First-principles data

Crystal  Case  Method  Remark  Result
Cu substituting for one Mo atom at a depth of 1.1 Å in Si-terminated tetragonal MoSi₂(112)  -  r2SCAN+rVV10 on rescaled rev-vdW-DF2 geometries  the same calculation in rev-vdW-DF2 missed its lab check on pure metals; metastable, as a structure with a displaced host atom lies lower  E_sub (Cu replacing Mo, solid Cu and Mo as references) 2.66 eV; energy of segregation from the corresponding site 5.0 Å deep to this site (negative if favorable) -0.55 eV
Al₃Sc(111) slab with one S atom substituted at the Al site 2.5 Å below its Al/Sc-terminated surface  -  rev-vdW-DF2  this method missed its lab check on pure metals  E_sub (S from H₂S(g) − H₂(g), Al to Al(s)) -0.45 eV; energy of segregation from the corresponding site 4.9 Å deep to this site (negative if favorable) -0.41 eV
substitutional Mg at the Si site 4.4 Å below the Co/Si-terminated CoSi(100) surface  -  rev-vdW-DF2  this method missed its lab check on pure metals; the clean slab may be magnetic  E_sub (Mg replacing Si, solid Mg and Si as references) 1.33 eV
Ge-doped Pt(111) (one substitutional dopant, site 4.6 Å below the surface)  -  rev-vdW-DF2  this method missed its lab check on pure metals  E_sub (Ge replacing Pt, solid Ge and Pt as references) -0.81 eV
B in place of one Si atom 5.4 Å below the Si-terminated C49-TiSi2(021) surface  axes a < c < b  rev-vdW-DF2  this method missed its lab check on pure metals; the real surface would probably be partly covered by its own adatoms  formation energy of substitutional B at the Si site relative to BH₃(g) − 3/2 H₂(g) and Si(s) -0.54 eV
In in place of one Al atom 4.0 Å below the Al-terminated Al3Ta(110) surface  -  BEEF-vdW on rescaled rev-vdW-DF2 geometries  the same calculation in rev-vdW-DF2 missed its lab check on pure metals  formation energy of substitutional In at the Al site relative to InH₃(g) − 3/2 H₂(g) and Al(s) -0.57 eV
one Ag-for-Si substitution 4.4 Å deep in tetragonal WSi₂(112) with Si termination  -  BEEF-vdW on rescaled rev-vdW-DF2 geometries  the same calculation in rev-vdW-DF2 missed its lab check on pure metals  E_sub (Ag replacing Si, solid Ag and Si as references) 3.16 eV
Ru in place of one Rh atom in the top plane of the Rh(111) surface  -  r2SCAN+rVV10 on rescaled rev-vdW-DF2 geometries  the same calculation in rev-vdW-DF2 missed its lab check on pure metals; the slab may have a lower magnetic state  E_sub (Ru replacing Rh, solid Ru and Rh as references) 0.30 eV; energy of segregation from the corresponding site 4.3 Å deep to this site (negative if favorable) 0.27 eV
N-doped Mo(100) (one substitutional dopant, site 4.6 Å below the surface)  N relaxes off the site  BEEF-vdW on rescaled rev-vdW-DF2 geometries  the same calculation in rev-vdW-DF2 missed its lab check on pure metals  formation energy of substitutional N at the Mo site relative to NH₃(g) − 3/2 H₂(g) and Mo(s) 2.65 eV
B-doped Cu(110) (one substitutional dopant, site 3.7 Å below the surface)  -  BEEF-vdW on rescaled rev-vdW-DF2 geometries  the same calculation in rev-vdW-DF2 missed its lab check on pure metals; a whole plane shifted sideways, so it may depend on the slab's size  formation energy of substitutional B at the Cu site relative to BH₃(g) − 3/2 H₂(g) and Cu(s) 0.99 eV
Si in place of one Ti atom 3.8 Å below the Si/Ti-terminated Ti5Si3(0001) surface  -  BEEF-vdW on rescaled rev-vdW-DF2 geometries  the same calculation in rev-vdW-DF2 missed its lab check on pure metals  E_sub (Si replacing Ti, solid Si and Ti as references) 1.61 eV
Mg-doped Al(111) (one substitutional dopant, site 4.7 Å below the surface)  -  r2SCAN+rVV10 on rescaled rev-vdW-DF2 geometries  the same calculation in rev-vdW-DF2 missed its lab check on pure metals  E_sub (Mg replacing Al, solid Mg and Al as references) 0.19 eV
Cu in place of one Si atom in the top plane of the Ru/Si-terminated CsCl-type RuSi(110) surface  -  rev-vdW-DF2  this method missed its lab check on pure metals  E_sub (Cu replacing Si, solid Cu and Si as references) 1.42 eV; energy of segregation from the corresponding site 4.2 Å deep to this site (negative if favorable) 0.01 eV
substitutional B at the Si site 0.3 Å below the Ni/Si-terminated NiSi(111) surface  axes b < a < c  BEEF-vdW on rescaled rev-vdW-DF2 geometries  the same calculation in rev-vdW-DF2 missed its lab check on pure metals  formation energy of substitutional B at the Si site relative to BH₃(g) − 3/2 H₂(g) and Si(s) 0.42 eV; energy of segregation from the corresponding site 4.9 Å deep to this site (negative if favorable) -0.04 eV
substitutional P at the Si site 3.8 Å below the Co/Si-terminated CoSi₂(110) surface  -  rev-vdW-DF2  this method missed its lab check on pure metals  formation energy of substitutional P at the Si site relative to PH₃(g) − 3/2 H₂(g) and Si(s) -0.21 eV
F in place of one Ir atom 4.6 Å below the stepped Ir(211) surface  -  rev-vdW-DF2  this method missed its lab check on pure metals  substitutional formation energy E_f (μ_F from gaseous HF minus 1/2 H₂, μ_Ir from bulk solid Ir) 4.39 eV